compound	case	theory	bond distance R(Sb–F) [Å]	bond distance between antimony and the hydroxyl oxygen [Å]	Sb–O distance to the aqua ligand [Å]
[SbF(OH)2(H2O)] (solvent: water)	SS-4 geometry, singlet spin state	B3LYP-D4/C-PCM with no outer waters	2.021	2.015	2.610